Computed values

Compound  Space group  Case  Functional  Remark  Result
lead tin zinc selenide Pb5SnZnSe7  R3m  +2% strain along [0001], no Poisson relaxation  DFT-PBEsol  -  energy relative to the unstrained cell 2.359 meV/atom; uniaxial stress, positive in tension 1.388 GPa
intermetallic Ta2NbMo3  I4/mmm  -0.75% (001) biaxial strain  MACE-MPA-0 (machine-learned potential)  -  energy relative to the unstrained cell 3.226 meV/atom; mean in-plane stress, positive in tension -4.075 GPa
intermetallic PdSn3  Pmmn  +1% (001) biaxial strain, out-of-plane dimension fixed  DFT-PBEsol  -  energy relative to the unstrained cell 1.987 meV/atom; mean in-plane stress, positive in tension 1.395 GPa
CuCN  P6mm  +2.4% (11-20) biaxial strain  DFT-r2SCAN  doubtful  energy relative to the unstrained cell 16.62 meV/atom
tantalum arsenide TaAs2  C2/m  sheared by +2.25% between the [010] and [001] axes  DFT (LDA)  -  energy relative to the unstrained cell 3.164 meV/atom; shear stress 2.567 GPa
SrPdCu4  P-6m2  +1.5% biaxial strain in the (0001) plane  N12  -  energy relative to the unstrained cell 2.913 meV/atom; mean in-plane stress, positive in tension 2.018 GPa
Mg6Zn3HgS2Te8  Cm  +2% (100) biaxial strain  PET-MAD-S 1.6+D3(BJ) (machine-learned potential)  -  energy relative to the unstrained cell 5.410 meV/atom; mean in-plane stress, positive in tension 1.273 GPa
intermetallic CoPt2  I4/mmm  -1% (001) biaxial strain  MACE-MPA-0 (machine-learned potential)  -  energy relative to the unstrained cell 3.200 meV/atom; mean in-plane stress, positive in tension -3.685 GPa
VGe2  P6222  +1% biaxial strain in the (0001) plane  DFT-PBEsol  -  energy relative to the unstrained cell 2.733 meV/atom; mean in-plane stress, positive in tension 3.109 GPa
LaAuSbBi  Pmm2  -3% uniaxial deformation along [001]  PET-OMAD-S (machine-learned potential)  -  energy relative to the unstrained cell 3.524 meV/atom; uniaxial stress, positive in tension -1.431 GPa
intermetallic CrPd3  I4/mmm  -2.4% (001) biaxial strain, out-of-plane dimension fixed  SevenNet-l3i5 (machine-learned potential)  -  energy relative to the unstrained cell 18.07 meV/atom; mean in-plane stress, positive in tension -8.673 GPa
cadmium aluminum tin oxide CdAl2SnO6  P-3m1  +2% (0001) biaxial strain  MACE-MPA-0+D3(BJ) (machine-learned potential)  -  energy relative to the unstrained cell 2.677 meV/atom; mean in-plane stress, positive in tension 1.288 GPa
Bi6S2Te7  C2/m  -4.5% biaxial strain in the (100) plane  rev-vdW-DF2  -  energy relative to the unstrained cell 18.97 meV/atom; mean in-plane stress, positive in tension -0.906 GPa
HfNb2Si2C5  R3m  -3% (0001) biaxial strain  PET-OMAD-S (machine-learned potential)  -  energy relative to the unstrained cell 25.18 meV/atom; mean in-plane stress, positive in tension -10.73 GPa
ZrSnSe2S2  P-4  +0.8% (110) biaxial strain  vdW-DF-C09  -  energy relative to the unstrained cell 0.468 meV/atom; mean in-plane stress, positive in tension 0.343 GPa
Mg2Hf2SbAs  Cmcm  +1% (001) biaxial strain, out-of-plane dimension fixed  PET-OMat-S (machine-learned potential)  -  energy relative to the unstrained cell 2.361 meV/atom; mean in-plane stress, positive in tension 1.680 GPa
C6H6N4O2  P-1  -2% (100) biaxial strain  r2SCAN+D3(BJ)  -  energy relative to the unstrained cell 1.079 meV/atom; mean in-plane stress, positive in tension -1.036 GPa
Co2Pt2Cu3  C2/m  +1.5% biaxial strain in the (001) plane  MACE-MPA-0 (machine-learned potential)  -  energy relative to the unstrained cell 5.093 meV/atom; mean in-plane stress, positive in tension 4.121 GPa
AuBiTe  C2/c  +2.4% biaxial strain in the (001) plane, other dimensions held  r2SCAN+D3(BJ)-ATM  -  energy relative to the unstrained cell 8.527 meV/atom; mean in-plane stress, positive in tension 1.819 GPa
Ga4SnSb2Te  Fmm2  +2.4% biaxial strain in the (001) plane  DFT-PBEsol  -  energy relative to the unstrained cell 7.418 meV/atom; mean in-plane stress, positive in tension 1.651 GPa
antiperovskite Ba3SnO  -  +3% (001) biaxial strain, out-of-plane dimension fixed  SCAN+rVV10  -  energy relative to the unstrained cell 17.39 meV/atom; mean in-plane stress, positive in tension 2.675 GPa
intermetallic NbMo7  P4/mmm  sheared by +3.6% between the [100] and [001] axes  MACE-MPA-0 (machine-learned potential)  -  energy relative to the unstrained cell 5.284 meV/atom; shear stress 2.992 GPa
AgCuHgSnTe4  I-4  +1.5% uniaxial deformation along [100]  BEEF-vdW  -  energy relative to the unstrained cell 0.548 meV/atom; uniaxial stress, positive in tension 0.354 GPa
MoIrCo5Al  Amm2  -1.5% biaxial strain in the (100) plane, other dimensions held  MACE-MPA-0 (machine-learned potential)  -  energy relative to the unstrained cell 8.533 meV/atom; mean in-plane stress, positive in tension -7.946 GPa
RbFeCl3  Pm-3m  +0.75% uniaxial strain along [001]  PET-OMat-S (machine-learned potential)  -  energy relative to the unstrained cell 0.137 meV/atom; uniaxial stress, positive in tension 0.229 GPa
GeSi13  Cm  +1.6% uniaxial strain along [010]  Tersoff (force field)  -  energy relative to the unstrained cell 2.234 meV/atom; uniaxial stress, positive in tension 2.228 GPa
Rb3SbF6  R3  -1% (0001) biaxial strain  SevenNet-l3i5 (machine-learned potential)  -  energy relative to the unstrained cell 0.693 meV/atom; mean in-plane stress, positive in tension -0.500 GPa
ScAgHfS4  Imma  -3% uniaxial strain along [010], other dimensions held  PET-OMAD-S (machine-learned potential)  -  energy relative to the unstrained cell 6.514 meV/atom; uniaxial stress, positive in tension -3.369 GPa
Ba4SnGeBi4  Cm  +2.4% biaxial strain in the (010) plane, other dimensions held  DFT-PBEsol  -  energy relative to the unstrained cell 8.209 meV/atom; mean in-plane stress, positive in tension 1.504 GPa
intermetallic Hf2W7  P-3m1  -3% (0001) biaxial strain  PET-OMAD-S (machine-learned potential)  -  energy relative to the unstrained cell 31.99 meV/atom; mean in-plane stress, positive in tension -10.45 GPa
intermetallic Ba2IrPtIn4  Amm2  -1% uniaxial deformation along [010]  PET-OMat-S (machine-learned potential)  -  energy relative to the unstrained cell 0.327 meV/atom; uniaxial stress, positive in tension -0.426 GPa
L12 Fe3Ge  -  -2% uniaxial deformation along [001]  MACE-MPA-0 (machine-learned potential)  -  energy relative to the unstrained cell 1.137 meV/atom; uniaxial stress, positive in tension -1.340 GPa